Calculated properties

compound  symmetry  case  method  remark  defect formation enthalpy ΔHf [eV]
Sc5Al2N7  #12  neutral Al-on-Sc antisite defect (site 3 of 3), 42-atom simulation cell, with respect to the elemental phases  vdW-DF-cx  doubtful: it includes the strain energy of another functional's geometry  1.99
TiPdGe  #157  neutral Ge-site vacancy (next to 3 Pd and 6 Ti), 27-atom simulation cell, with respect to the elemental phases  r2SCAN  -  3.01
SnGeO4  #13  neutral H at an interstitial site, 24-atom simulation cell, with respect to the elemental phases  SevenNet-l3i5+D3(BJ) (machine-learned potential)  -  0.85
Si2CN4  #41  neutral N-site vacancy (3-fold site), 28-atom simulation cell, with respect to the elemental phases  MACE-MPA-0+D3(BJ) (machine-learned potential)  -  4.70
HfTi2N3  #164  neutral N-site vacancy (next to 3 Hf and 3 Ti), 24-atom simulation cell, with respect to the elemental phases  PET-OMAD-S (machine-learned potential)  -  3.14
ZFO (ZnFe2O4)  #141  neutral O-site vacancy, 28-atom simulation cell, with respect to the elemental phases  PBE  doubtful  2.74
Au5CuSn6  #164  neutral Sn-site vacancy (site 1 of 3), 36-atom simulation cell, with respect to the elemental phases  MACE-MPA-0 (machine-learned potential)  -  1.05
Ge5Si7  #1  neutral Ge-site vacancy (site 4 of 5), 24-atom supercell, Ge-rich conditions  PET-OMat-S (machine-learned potential)  -  2.62
B4 magnesia  -  neutral Cu at an interstitial site, 48-atom supercell, O-rich conditions  PBE  -  5.12
BeNi  P4/mmm  neutral H interstitial, under -0.8% of biaxial strain in the (001) plane, 32-atom cell, Be-rich  PBE  doubtful: it includes the strain energy of another functional's geometry  0.85
HfTi3O8  #65  neutral O-site vacancy (site 1 of 3), 24-atom simulation cell, with respect to the elemental phases  SevenNet-0 (machine-learned potential)  -  4.59
L12 Mg3Sn  -  neutral Sn-on-Mg antisite defect, 32-atom supercell, Sn-rich conditions  WC  doubtful  -0.28